DFT results

Within r²SCAN, CaCuSi2 (space group Cmcm) is found to have an average volume per atom of 17.4 Å³ per atom.